Relaxed structures from a DFT study of these cases:
- a 2-atom Zn cluster on TiN(111), with a full layer of F in the places of the next N
- a single Zn adatom on TiN(111), with a full layer of F in the places of the next N
- a 3-atom Zn cluster on TiN(111), with a full layer of F in the places of the next N
- a 4-atom Zn cluster on TiN(111), with a full layer of F in the places of the next N
- a 5-atom Zn cluster on TiN(111), with a full layer of F in the places of the next N
- a 6-atom Zn cluster on TiN(111), with a full layer of F in the places of the next N

They can include metastable forms and reference structures, such as a clean host or a free molecule. Learned potentials proposed many of the starting structures, and made any amorphous part.

A slab (F12N36O12Ti48Zn5), relaxed in r2SCAN+rVV10 with the first 48 atoms held:
113
Lattice="10.3475 0 0 -5.1737 8.9612 0 0 0 27.9" pbc="T T F"
O 1.725 0 2
O 6.898 0 2
O -0.862 1.494 2
O 4.311 1.494 2
O 1.725 2.987 2
O 6.898 2.987 2
O -0.862 4.481 2
O 4.311 4.481 2
O -3.449 5.974 2
O 1.725 5.974 2
O -0.862 7.468 2
O 4.311 7.468 2
Ti 3.449 0 2.95
Ti 8.623 0 2.95
Ti 0.862 1.494 2.95
Ti 6.036 1.494 2.95
Ti -1.725 2.987 2.95
Ti 3.449 2.987 2.95
Ti 0.862 4.481 2.95
Ti 6.036 4.481 2.95
Ti -1.725 5.974 2.95
Ti 3.449 5.974 2.95
Ti -4.312 7.468 2.95
Ti 0.862 7.468 2.95
N 0 0 4.17
N 5.174 0 4.17
N 2.587 1.494 4.17
N 7.761 1.494 4.17
N 0 2.987 4.17
N 5.174 2.987 4.17
N -2.587 4.481 4.17
N 2.587 4.481 4.17
N 0 5.974 4.17
N 5.174 5.974 4.17
N -2.587 7.468 4.17
N 2.587 7.468 4.17
Ti 1.725 0 5.389
Ti 6.898 0 5.389
Ti -0.862 1.494 5.389
Ti 4.311 1.494 5.389
Ti 1.725 2.987 5.389
Ti 6.898 2.987 5.389
Ti -0.862 4.481 5.389
Ti 4.311 4.481 5.389
Ti -3.449 5.974 5.389
Ti 1.725 5.974 5.389
Ti -0.862 7.468 5.389
Ti 4.311 7.468 5.389
N 3.449 0 6.625
N 8.623 0 6.625
N 0.862 1.494 6.624
N 6.036 1.494 6.624
N -1.724 2.987 6.625
N 3.449 2.987 6.625
N 0.862 4.481 6.624
N 6.036 4.481 6.624
N -1.725 5.974 6.625
N 3.449 5.975 6.625
N -4.312 7.467 6.624
N 0.862 7.468 6.624
Ti 0.001 0 7.874
Ti 5.174 0 7.873
Ti 2.586 1.493 7.872
Ti 7.76 1.494 7.874
Ti 0.001 2.987 7.874
Ti 5.175 2.987 7.875
Ti -2.588 4.481 7.874
Ti 2.586 4.481 7.873
Ti 0 5.975 7.874
Ti 5.174 5.974 7.874
Ti -2.588 7.468 7.875
Ti 2.586 7.468 7.876
N 1.724 -0.001 9.079
N -0.863 1.494 9.082
N 4.312 1.494 9.083
N 1.722 2.987 9.08
N 6.897 2.987 9.08
N -0.862 4.48 9.084
N 4.313 4.482 9.082
N -3.45 5.975 9.082
N 1.724 5.975 9.08
N -0.862 7.467 9.083
N 4.311 7.467 9.084
N 1.724 8.96 9.081
Ti 8.621 0.001 10.172
Ti 0.862 1.49 10.165
Ti 6.041 1.492 10.167
Ti 3.444 2.991 10.162
Ti 8.617 2.986 10.17
Ti 0.865 4.485 10.169
Ti 6.04 4.483 10.17
Ti -1.726 5.973 10.171
Ti 3.446 5.974 10.171
Ti -4.31 7.469 10.171
Ti 0.863 7.466 10.172
Ti -1.727 8.959 10.166
F 0 0.002 11.42
F 5.167 0.002 11.42
F 2.587 1.499 11.427
F 7.76 1.494 11.422
F 0.002 2.988 11.416
F 5.166 2.983 11.421
F -2.585 4.479 11.422
F 2.588 4.477 11.427
F 0 5.973 11.42
F 5.17 5.976 11.418
F -2.585 7.467 11.421
F 2.587 7.468 11.421
Zn 2.534 0.15 14.311
Zn 5.797 1.477 14.294
Zn 0.76 2.219 14.346
Zn 3.376 2.774 14.251
Zn 5.649 4.196 14.286

A slab (F12N36O12Ti48Zn5), relaxed in r2SCAN+rVV10 with the first 48 atoms held:
113
Lattice="10.3475 0 0 -5.1737 8.9612 0 0 0 27.9" pbc="T T F"
O 1.725 0 2
O 6.898 0 2
O -0.862 1.494 2
O 4.311 1.494 2
O 1.725 2.987 2
O 6.898 2.987 2
O -0.862 4.481 2
O 4.311 4.481 2
O -3.449 5.974 2
O 1.725 5.974 2
O -0.862 7.468 2
O 4.311 7.468 2
Ti 3.449 0 2.95
Ti 8.623 0 2.95
Ti 0.862 1.494 2.95
Ti 6.036 1.494 2.95
Ti -1.725 2.987 2.95
Ti 3.449 2.987 2.95
Ti 0.862 4.481 2.95
Ti 6.036 4.481 2.95
Ti -1.725 5.974 2.95
Ti 3.449 5.974 2.95
Ti -4.312 7.468 2.95
Ti 0.862 7.468 2.95
N 0 0 4.17
N 5.174 0 4.17
N 2.587 1.494 4.17
N 7.761 1.494 4.17
N 0 2.987 4.17
N 5.174 2.987 4.17
N -2.587 4.481 4.17
N 2.587 4.481 4.17
N 0 5.974 4.17
N 5.174 5.974 4.17
N -2.587 7.468 4.17
N 2.587 7.468 4.17
Ti 1.725 0 5.389
Ti 6.898 0 5.389
Ti -0.862 1.494 5.389
Ti 4.311 1.494 5.389
Ti 1.725 2.987 5.389
Ti 6.898 2.987 5.389
Ti -0.862 4.481 5.389
Ti 4.311 4.481 5.389
Ti -3.449 5.974 5.389
Ti 1.725 5.974 5.389
Ti -0.862 7.468 5.389
Ti 4.311 7.468 5.389
N 3.449 -0.001 6.622
N 8.622 0.003 6.624
N 0.863 1.495 6.631
N 6.039 1.494 6.624
N -1.725 2.987 6.621
N 3.448 2.991 6.624
N 0.866 4.481 6.624
N 6.037 4.482 6.631
N -1.726 5.977 6.624
N 3.449 5.973 6.622
N -4.308 7.469 6.624
N 0.863 7.47 6.631
Ti 5.167 0.009 7.874
Ti 2.599 1.492 7.872
Ti 7.764 1.498 7.87
Ti -0.007 2.996 7.873
Ti 5.169 2.979 7.872
Ti -2.576 4.479 7.874
Ti 2.59 4.486 7.872
Ti -0.005 5.967 7.87
Ti 5.167 5.983 7.872
Ti -2.584 7.473 7.872
Ti 2.598 7.466 7.874
Ti 5.169 8.954 7.872
N 4.311 1.492 9.047
N -0.864 4.481 9.046
N 4.312 7.468 9.047
N 6.904 0.008 9.101
N 9.476 1.497 9.092
N 1.729 2.996 9.1
N 6.904 2.981 9.091
N 4.302 4.483 9.092
N -3.444 5.982 9.1
N 1.732 5.969 9.092
N -0.871 7.47 9.091
N -3.442 8.954 9.091
Ti 3.469 0.034 10.175
Ti 0.86 1.486 10.167
Ti 5.994 1.502 10.174
Ti -1.708 3.021 10.171
Ti 3.479 2.953 10.175
Ti 0.818 4.494 10.173
Ti 6.03 4.474 10.171
Ti -1.694 5.943 10.175
Ti 3.473 6.01 10.174
Ti 0.856 7.46 10.171
Ti 5.994 7.476 10.175
Ti 3.479 8.93 10.175
F 2.571 1.495 11.434
F 7.761 1.497 11.378
F 0.007 2.978 11.434
F 2.587 4.482 11.359
F 7.75 4.484 11.434
F 5.187 5.967 11.434
F -2.586 7.469 11.375
F 2.574 7.475 11.434
F 0.01 8.953 11.434
F 0.011 0.015 11.453
F 5.185 2.999 11.451
F 0.006 5.989 11.451
Zn -0.797 1.512 14.261
Zn 3.734 3.612 14.413
Zn 2.129 5.611 14.387
Zn 1.191 3.207 14.543
Zn 2.439 4.241 16.547

A slab (F12N36O12Ti48Zn5), relaxed in r2SCAN+rVV10 with the first 48 atoms held:
113
Lattice="10.3475 0 0 -5.1737 8.9612 0 0 0 27.9" pbc="T T F"
O 1.725 0 2
O 6.898 0 2
O -0.862 1.494 2
O 4.311 1.494 2
O 1.725 2.987 2
O 6.898 2.987 2
O -0.862 4.481 2
O 4.311 4.481 2
O -3.449 5.974 2
O 1.725 5.974 2
O -0.862 7.468 2
O 4.311 7.468 2
Ti 3.449 0 2.95
Ti 8.623 0 2.95
Ti 0.862 1.494 2.95
Ti 6.036 1.494 2.95
Ti -1.725 2.987 2.95
Ti 3.449 2.987 2.95
Ti 0.862 4.481 2.95
Ti 6.036 4.481 2.95
Ti -1.725 5.974 2.95
Ti 3.449 5.974 2.95
Ti -4.312 7.468 2.95
Ti 0.862 7.468 2.95
N 0 0 4.17
N 5.174 0 4.17
N 2.587 1.494 4.17
N 7.761 1.494 4.17
N 0 2.987 4.17
N 5.174 2.987 4.17
N -2.587 4.481 4.17
N 2.587 4.481 4.17
N 0 5.974 4.17
N 5.174 5.974 4.17
N -2.587 7.468 4.17
N 2.587 7.468 4.17
Ti 1.725 0 5.389
Ti 6.898 0 5.389
Ti -0.862 1.494 5.389
Ti 4.311 1.494 5.389
Ti 1.725 2.987 5.389
Ti 6.898 2.987 5.389
Ti -0.862 4.481 5.389
Ti 4.311 4.481 5.389
Ti -3.449 5.974 5.389
Ti 1.725 5.974 5.389
Ti -0.862 7.468 5.389
Ti 4.311 7.468 5.389
N 3.449 0 6.622
N 8.622 0.003 6.624
N 0.863 1.495 6.63
N 6.039 1.494 6.624
N -1.725 2.987 6.622
N 3.448 2.99 6.624
N 0.865 4.482 6.624
N 6.037 4.482 6.63
N -1.725 5.977 6.624
N 3.449 5.974 6.622
N -4.309 7.468 6.624
N 0.863 7.47 6.63
Ti 5.167 0.007 7.873
Ti 2.596 1.492 7.874
Ti 7.764 1.498 7.873
Ti -0.006 2.995 7.872
Ti 5.17 2.981 7.87
Ti -2.578 4.479 7.873
Ti 2.59 4.486 7.872
Ti -0.004 5.969 7.873
Ti 5.168 5.981 7.874
Ti -2.584 7.473 7.87
Ti 2.597 7.466 7.871
Ti 5.171 8.955 7.872
N 6.902 0.007 9.098
N 4.309 1.493 9.054
N 9.478 1.496 9.088
N 1.728 2.994 9.098
N 6.905 2.983 9.089
N -0.862 4.481 9.054
N 4.305 4.484 9.088
N -3.445 5.98 9.098
N 1.731 5.969 9.089
N -0.868 7.471 9.088
N 4.312 7.466 9.054
N -3.445 8.957 9.089
Ti 3.463 0.025 10.169
Ti 0.855 1.488 10.171
Ti 6 1.506 10.171
Ti -1.705 3.016 10.172
Ti 3.475 2.965 10.172
Ti 0.828 4.489 10.174
Ti 6.03 4.472 10.171
Ti -1.699 5.951 10.172
Ti 3.464 6.001 10.173
Ti 0.86 7.459 10.169
Ti 6.003 7.476 10.173
Ti 3.475 8.933 10.172
F 0.009 0.009 11.447
F 2.579 1.502 11.431
F 7.761 1.495 11.366
F 0.011 2.982 11.431
F 5.175 2.997 11.448
F 2.588 4.481 11.384
F 7.751 4.489 11.43
F 0.005 5.987 11.446
F 5.183 5.968 11.43
F -2.585 7.466 11.387
F 2.577 7.469 11.43
F 0.007 8.954 11.431
Zn 3.454 0.124 14.258
Zn 8.509 0.494 14.39
Zn 7.583 2.885 14.42
Zn 5.955 0.892 14.542
Zn 7.476 1.441 16.551

A slab (F12N36O12Ti48Zn5), relaxed in RPBE with the first 48 atoms held:
113
Lattice="10.3475 0 0 -5.1737 8.9612 0 0 0 27.9" pbc="T T F"
O 1.725 0 2
O 6.898 0 2
O -0.862 1.494 2
O 4.311 1.494 2
O 1.725 2.987 2
O 6.898 2.987 2
O -0.862 4.481 2
O 4.311 4.481 2
O -3.449 5.974 2
O 1.725 5.974 2
O -0.862 7.468 2
O 4.311 7.468 2
Ti 3.449 0 2.95
Ti 8.623 0 2.95
Ti 0.862 1.494 2.95
Ti 6.036 1.494 2.95
Ti -1.725 2.987 2.95
Ti 3.449 2.987 2.95
Ti 0.862 4.481 2.95
Ti 6.036 4.481 2.95
Ti -1.725 5.974 2.95
Ti 3.449 5.974 2.95
Ti -4.312 7.468 2.95
Ti 0.862 7.468 2.95
N 0 0 4.17
N 5.174 0 4.17
N 2.587 1.494 4.17
N 7.761 1.494 4.17
N 0 2.987 4.17
N 5.174 2.987 4.17
N -2.587 4.481 4.17
N 2.587 4.481 4.17
N 0 5.974 4.17
N 5.174 5.974 4.17
N -2.587 7.468 4.17
N 2.587 7.468 4.17
Ti 1.725 0 5.389
Ti 6.898 0 5.389
Ti -0.862 1.494 5.389
Ti 4.311 1.494 5.389
Ti 1.725 2.987 5.389
Ti 6.898 2.987 5.389
Ti -0.862 4.481 5.389
Ti 4.311 4.481 5.389
Ti -3.449 5.974 5.389
Ti 1.725 5.974 5.389
Ti -0.862 7.468 5.389
Ti 4.311 7.468 5.389
N 3.45 0 6.659
N 8.623 0 6.659
N 0.863 1.494 6.659
N 6.037 1.494 6.659
N -1.724 2.987 6.659
N 3.45 2.987 6.66
N 0.863 4.48 6.659
N 6.037 4.481 6.659
N -1.724 5.974 6.659
N 3.45 5.974 6.659
N -4.311 7.468 6.659
N 0.863 7.468 6.659
Ti 0.001 0 7.924
Ti 5.174 0 7.924
Ti 2.588 1.493 7.925
Ti 7.762 1.494 7.924
Ti 0 2.987 7.924
Ti 5.175 2.987 7.924
Ti -2.585 4.48 7.924
Ti 2.588 4.481 7.924
Ti 0.001 5.974 7.924
Ti 5.175 5.974 7.925
Ti -2.586 7.468 7.924
Ti 2.589 7.467 7.924
N 1.726 0 9.158
N 6.9 0 9.16
N -0.862 1.494 9.159
N 4.312 1.493 9.158
N 1.725 2.987 9.161
N 6.9 2.987 9.158
N -0.861 4.48 9.158
N 4.313 4.481 9.159
N -3.447 5.975 9.161
N 1.726 5.974 9.158
N -0.861 7.468 9.159
N 4.313 7.468 9.158
Ti 3.45 0 10.268
Ti 0.863 1.492 10.268
Ti 6.036 1.495 10.268
Ti -1.724 2.987 10.269
Ti 3.452 2.986 10.267
Ti 0.862 4.483 10.268
Ti 6.038 4.479 10.268
Ti -1.72 5.974 10.269
Ti 3.451 5.975 10.268
Ti -4.311 7.469 10.269
Ti 0.864 7.467 10.268
Ti 3.453 8.96 10.269
F 0.002 0 11.576
F 2.588 1.494 11.572
F 7.761 1.492 11.573
F 0.002 2.987 11.576
F 5.175 2.987 11.573
F -2.583 4.482 11.574
F 2.589 4.479 11.571
F 0.003 5.978 11.582
F 5.177 5.973 11.574
F -2.585 7.467 11.577
F 2.588 7.466 11.579
F 0.001 8.959 11.574
Zn 1.042 5.514 15.644
Zn 5.295 5.328 15.78
Zn -0.565 8.123 15.844
Zn 6.962 2.736 15.878
Zn -2.004 5.456 15.875

A slab (F12N36O12Ti48Zn5), relaxed in PBEsol with the first 48 atoms held:
113
Lattice="10.3475 0 0 -5.1737 8.9612 0 0 0 27.9" pbc="T T F"
O 1.725 0 2
O 6.898 0 2
O -0.862 1.494 2
O 4.311 1.494 2
O 1.725 2.987 2
O 6.898 2.987 2
O -0.862 4.481 2
O 4.311 4.481 2
O -3.449 5.974 2
O 1.725 5.974 2
O -0.862 7.468 2
O 4.311 7.468 2
Ti 3.449 0 2.95
Ti 8.623 0 2.95
Ti 0.862 1.494 2.95
Ti 6.036 1.494 2.95
Ti -1.725 2.987 2.95
Ti 3.449 2.987 2.95
Ti 0.862 4.481 2.95
Ti 6.036 4.481 2.95
Ti -1.725 5.974 2.95
Ti 3.449 5.974 2.95
Ti -4.312 7.468 2.95
Ti 0.862 7.468 2.95
N 0 0 4.17
N 5.174 0 4.17
N 2.587 1.494 4.17
N 7.761 1.494 4.17
N 0 2.987 4.17
N 5.174 2.987 4.17
N -2.587 4.481 4.17
N 2.587 4.481 4.17
N 0 5.974 4.17
N 5.174 5.974 4.17
N -2.587 7.468 4.17
N 2.587 7.468 4.17
Ti 1.725 0 5.389
Ti 6.898 0 5.389
Ti -0.862 1.494 5.389
Ti 4.311 1.494 5.389
Ti 1.725 2.987 5.389
Ti 6.898 2.987 5.389
Ti -0.862 4.481 5.389
Ti 4.311 4.481 5.389
Ti -3.449 5.974 5.389
Ti 1.725 5.974 5.389
Ti -0.862 7.468 5.389
Ti 4.311 7.468 5.389
N 3.449 0.001 6.612
N 8.623 0 6.612
N 0.863 1.493 6.612
N 6.036 1.494 6.612
N -1.725 2.987 6.612
N 3.449 2.987 6.613
N 0.863 4.481 6.613
N 6.036 4.481 6.612
N -1.725 5.974 6.612
N 3.45 5.974 6.612
N -4.312 7.468 6.613
N 0.862 7.468 6.612
Ti 5.173 0 7.85
Ti 0 2.987 7.846
Ti 5.174 2.988 7.848
Ti -2.587 4.48 7.85
Ti -2.587 7.468 7.847
Ti 2.587 7.467 7.848
Ti 0 0.001 7.851
Ti 2.587 1.494 7.852
Ti 7.761 1.493 7.851
Ti 2.587 4.481 7.851
Ti 0 5.974 7.85
Ti 5.174 5.974 7.852
N 1.724 0.001 9.05
N -0.862 1.492 9.049
N 6.899 2.988 9.05
N -0.863 4.482 9.05
N -0.861 7.469 9.049
N 6.899 0.001 9.051
N 4.31 1.493 9.05
N 1.726 2.986 9.052
N 4.31 4.481 9.05
N 1.725 5.973 9.05
N 6.897 5.974 9.051
N 4.312 7.467 9.051
Ti 0.86 1.494 10.128
Ti 6.033 1.498 10.124
Ti -1.72 2.985 10.121
Ti 3.453 2.987 10.127
Ti 0.862 4.477 10.123
Ti 6.031 4.477 10.124
Ti -1.727 5.98 10.119
Ti 3.448 5.975 10.127
Ti -4.31 7.471 10.127
Ti 0.866 7.469 10.122
Ti -1.728 8.959 10.125
Ti 3.451 8.958 10.126
F 0 0 11.38
F 5.174 0.001 11.374
F 2.587 1.492 11.375
F 7.759 1.494 11.373
F -0.001 2.991 11.381
F 5.176 2.985 11.382
F -2.58 4.48 11.379
F 2.585 4.479 11.376
F -0.005 5.975 11.382
F 5.173 5.978 11.375
F -2.585 7.464 11.382
F 2.586 7.468 11.378
Zn 6.426 4.81 14.234
Zn -1.281 5.267 14.216
Zn 8.185 2.73 14.262
Zn 1.351 5.725 14.25
Zn -0.4 7.805 14.269

A slab (F12N36O12Ti48Zn5), relaxed in RPBE with the first 48 atoms held:
113
Lattice="10.3475 0 0 -5.1737 8.9612 0 0 0 27.9" pbc="T T F"
O 1.725 0 2
O 6.898 0 2
O -0.862 1.494 2
O 4.311 1.494 2
O 1.725 2.987 2
O 6.898 2.987 2
O -0.862 4.481 2
O 4.311 4.481 2
O -3.449 5.974 2
O 1.725 5.974 2
O -0.862 7.468 2
O 4.311 7.468 2
Ti 3.449 0 2.95
Ti 8.623 0 2.95
Ti 0.862 1.494 2.95
Ti 6.036 1.494 2.95
Ti -1.725 2.987 2.95
Ti 3.449 2.987 2.95
Ti 0.862 4.481 2.95
Ti 6.036 4.481 2.95
Ti -1.725 5.974 2.95
Ti 3.449 5.974 2.95
Ti -4.312 7.468 2.95
Ti 0.862 7.468 2.95
N 0 0 4.17
N 5.174 0 4.17
N 2.587 1.494 4.17
N 7.761 1.494 4.17
N 0 2.987 4.17
N 5.174 2.987 4.17
N -2.587 4.481 4.17
N 2.587 4.481 4.17
N 0 5.974 4.17
N 5.174 5.974 4.17
N -2.587 7.468 4.17
N 2.587 7.468 4.17
Ti 1.725 0 5.389
Ti 6.898 0 5.389
Ti -0.862 1.494 5.389
Ti 4.311 1.494 5.389
Ti 1.725 2.987 5.389
Ti 6.898 2.987 5.389
Ti -0.862 4.481 5.389
Ti 4.311 4.481 5.389
Ti -3.449 5.974 5.389
Ti 1.725 5.974 5.389
Ti -0.862 7.468 5.389
Ti 4.311 7.468 5.389
N 8.621 0.002 6.658
N 0.863 1.494 6.666
N 6.038 1.493 6.658
N 3.448 2.989 6.658
N 8.622 2.985 6.657
N 0.865 4.48 6.658
N 6.036 4.481 6.666
N -1.726 5.976 6.658
N 3.448 5.972 6.657
N -4.309 7.467 6.658
N 0.862 7.468 6.666
N -1.726 8.959 6.657
Ti 5.168 0.008 7.924
Ti 2.597 1.492 7.923
Ti 7.762 1.495 7.926
Ti -0.006 2.995 7.924
Ti 5.169 2.979 7.923
Ti -2.577 4.479 7.924
Ti 2.588 4.482 7.927
Ti -0.005 5.966 7.922
Ti 5.167 5.982 7.923
Ti -2.586 7.469 7.927
Ti 2.596 7.466 7.924
Ti 5.169 8.953 7.923
N 4.311 1.493 9.121
N -0.863 4.48 9.12
N 4.311 7.467 9.12
N 6.902 0.007 9.177
N 9.477 1.494 9.171
N 1.728 2.994 9.177
N 6.903 2.98 9.172
N 4.303 4.481 9.171
N -3.445 5.981 9.177
N 1.729 5.967 9.172
N -0.871 7.468 9.172
N -3.445 8.954 9.172
Ti 3.47 0.037 10.274
Ti 0.86 1.489 10.269
Ti 5.992 1.498 10.273
Ti -1.704 3.023 10.273
Ti 3.475 2.952 10.274
Ti 0.819 4.486 10.274
Ti 6.033 4.476 10.27
Ti -1.698 5.939 10.274
Ti 3.471 6.01 10.274
Ti 0.859 7.463 10.27
Ti 5.992 7.472 10.274
Ti 3.475 8.926 10.273
F 7.761 1.494 11.527
F 2.587 4.481 11.525
F -2.587 7.468 11.526
F 0.006 0.011 11.599
F 2.575 1.494 11.591
F 0.006 2.977 11.591
F 5.18 2.997 11.598
F 7.749 4.481 11.59
F 0.006 5.984 11.599
F 5.181 5.965 11.591
F 2.576 7.469 11.59
F 0.006 8.952 11.59
Zn 9.275 1.326 15.672
Zn 3.901 3.467 15.836
Zn 2.199 5.643 15.816
Zn 1.185 3.097 16.18
Zn 2.679 4.286 18.176

A slab (F12N36O12Ti48Zn5), relaxed in PBEsol with the first 48 atoms held:
113
Lattice="10.3475 0 0 -5.1737 8.9612 0 0 0 27.9" pbc="T T F"
O 1.725 0 2
O 6.898 0 2
O -0.862 1.494 2
O 4.311 1.494 2
O 1.725 2.987 2
O 6.898 2.987 2
O -0.862 4.481 2
O 4.311 4.481 2
O -3.449 5.974 2
O 1.725 5.974 2
O -0.862 7.468 2
O 4.311 7.468 2
Ti 3.449 0 2.95
Ti 8.623 0 2.95
Ti 0.862 1.494 2.95
Ti 6.036 1.494 2.95
Ti -1.725 2.987 2.95
Ti 3.449 2.987 2.95
Ti 0.862 4.481 2.95
Ti 6.036 4.481 2.95
Ti -1.725 5.974 2.95
Ti 3.449 5.974 2.95
Ti -4.312 7.468 2.95
Ti 0.862 7.468 2.95
N 0 0 4.17
N 5.174 0 4.17
N 2.587 1.494 4.17
N 7.761 1.494 4.17
N 0 2.987 4.17
N 5.174 2.987 4.17
N -2.587 4.481 4.17
N 2.587 4.481 4.17
N 0 5.974 4.17
N 5.174 5.974 4.17
N -2.587 7.468 4.17
N 2.587 7.468 4.17
Ti 1.725 0 5.389
Ti 6.898 0 5.389
Ti -0.862 1.494 5.389
Ti 4.311 1.494 5.389
Ti 1.725 2.987 5.389
Ti 6.898 2.987 5.389
Ti -0.862 4.481 5.389
Ti 4.311 4.481 5.389
Ti -3.449 5.974 5.389
Ti 1.725 5.974 5.389
Ti -0.862 7.468 5.389
Ti 4.311 7.468 5.389
N 8.622 0.001 6.612
N 0.862 1.494 6.616
N 6.037 1.493 6.612
N 3.448 2.988 6.612
N 8.622 2.986 6.612
N 0.864 4.48 6.612
N 6.036 4.481 6.616
N -1.726 5.975 6.612
N 3.448 5.973 6.612
N -4.31 7.467 6.612
N 0.862 7.467 6.616
N -1.725 8.96 6.611
Ti 2.594 1.493 7.849
Ti 7.761 1.494 7.849
Ti -0.003 5.969 7.85
Ti 5.169 5.979 7.849
Ti -2.587 7.468 7.85
Ti 5.17 0.005 7.851
Ti -0.004 2.993 7.85
Ti 5.171 2.982 7.85
Ti -2.58 4.48 7.851
Ti 2.587 4.481 7.851
Ti 2.593 7.467 7.85
Ti 5.171 8.956 7.851
N 4.311 1.493 9.032
N -0.863 4.48 9.031
N 4.311 7.468 9.031
N 6.9 0.004 9.059
N 9.481 1.494 9.057
N 1.727 2.991 9.059
N 6.901 2.983 9.056
N 4.306 4.481 9.057
N -3.447 5.978 9.059
N 1.727 5.97 9.057
N -0.867 7.468 9.056
N -3.447 8.957 9.056
Ti 3.46 0.02 10.127
Ti 0.862 1.492 10.123
Ti 6.013 1.496 10.126
Ti -1.714 3.006 10.126
Ti 3.462 2.967 10.127
Ti 0.838 4.483 10.127
Ti 6.034 4.479 10.124
Ti -1.711 5.955 10.126
Ti 3.461 5.994 10.128
Ti 0.861 7.465 10.124
Ti 6.013 7.468 10.126
Ti 3.462 8.942 10.127
F 0.003 0.004 11.392
F 2.582 1.491 11.387
F 7.761 1.494 11.358
F 0 2.981 11.389
F 5.176 2.99 11.39
F 2.586 4.48 11.351
F 7.756 4.48 11.386
F 0.001 5.979 11.39
F 5.177 5.971 11.386
F -2.587 7.467 11.354
F 2.582 7.468 11.387
F 0.002 8.957 11.385
Zn -0.728 1.359 14.563
Zn 3.696 3.566 14.843
Zn 2.052 5.555 14.824
Zn 1.156 3.136 15.075
Zn 2.467 4.247 17.006

A slab (F12N36O12Ti48Zn6), relaxed in r2SCAN+rVV10 with the first 48 atoms held:
114
Lattice="10.3475 0 0 -5.1737 8.9612 0 0 0 27.9" pbc="T T F"
O 1.725 0 2
O 6.898 0 2
O -0.862 1.494 2
O 4.311 1.494 2
O 1.725 2.987 2
O 6.898 2.987 2
O -0.862 4.481 2
O 4.311 4.481 2
O -3.449 5.974 2
O 1.725 5.974 2
O -0.862 7.468 2
O 4.311 7.468 2
Ti 3.449 0 2.95
Ti 8.623 0 2.95
Ti 0.862 1.494 2.95
Ti 6.036 1.494 2.95
Ti -1.725 2.987 2.95
Ti 3.449 2.987 2.95
Ti 0.862 4.481 2.95
Ti 6.036 4.481 2.95
Ti -1.725 5.974 2.95
Ti 3.449 5.974 2.95
Ti -4.312 7.468 2.95
Ti 0.862 7.468 2.95
N 0 0 4.17
N 5.174 0 4.17
N 2.587 1.494 4.17
N 7.761 1.494 4.17
N 0 2.987 4.17
N 5.174 2.987 4.17
N -2.587 4.481 4.17
N 2.587 4.481 4.17
N 0 5.974 4.17
N 5.174 5.974 4.17
N -2.587 7.468 4.17
N 2.587 7.468 4.17
Ti 1.725 0 5.389
Ti 6.898 0 5.389
Ti -0.862 1.494 5.389
Ti 4.311 1.494 5.389
Ti 1.725 2.987 5.389
Ti 6.898 2.987 5.389
Ti -0.862 4.481 5.389
Ti 4.311 4.481 5.389
Ti -3.449 5.974 5.389
Ti 1.725 5.974 5.389
Ti -0.862 7.468 5.389
Ti 4.311 7.468 5.389
N 3.45 0.003 6.621
N 8.624 0.002 6.621
N 0.865 1.496 6.622
N 6.038 1.497 6.624
N -1.724 2.99 6.621
N 3.45 2.989 6.621
N 0.864 4.483 6.624
N 6.038 4.483 6.622
N -1.724 5.976 6.62
N 3.45 5.977 6.621
N -4.31 7.47 6.624
N 0.865 7.47 6.622
Ti -0.002 0.004 7.871
Ti 5.173 0 7.869
Ti 2.589 1.497 7.871
Ti 7.765 1.494 7.872
Ti -0.002 2.986 7.871
Ti 5.171 2.991 7.871
Ti -2.585 4.483 7.87
Ti 2.591 4.482 7.871
Ti -0.002 5.978 7.87
Ti 5.173 5.974 7.872
Ti -2.583 7.469 7.87
Ti 2.59 7.47 7.87
N 1.726 0.004 9.09
N 6.903 0 9.087
N -0.863 1.494 9.074
N 4.309 1.497 9.083
N 1.728 2.986 9.088
N 6.901 2.991 9.089
N -0.864 4.482 9.083
N 4.311 4.482 9.074
N -3.447 5.973 9.087
N 1.728 5.976 9.089
N -0.863 7.469 9.071
N 4.308 7.47 9.084
Ti 8.633 0.01 10.172
Ti 0.848 1.498 10.171
Ti 6.033 1.495 10.168
Ti -1.713 2.98 10.171
Ti 3.458 2.998 10.172
Ti 0.86 4.478 10.168
Ti 6.023 4.484 10.171
Ti -1.717 5.982 10.164
Ti 3.461 5.968 10.172
Ti 0.851 7.471 10.163
Ti 6.03 7.468 10.168
Ti -1.714 8.956 10.164
F 0.007 0.002 11.428
F 5.175 0 11.433
F 2.589 1.495 11.406
F 7.758 1.497 11.421
F 0.003 2.993 11.433
F 5.178 2.987 11.428
F -2.585 4.485 11.407
F 2.585 4.487 11.422
F 0.002 5.981 11.428
F 5.18 5.978 11.432
F -2.582 7.472 11.422
F 2.585 7.471 11.407
Zn 3.464 0.001 14.265
Zn 5.808 1.079 14.276
Zn 0.639 4.901 14.279
Zn -1.702 6.003 14.263
Zn -3.825 7.484 14.277
Zn 0.868 7.471 14.266
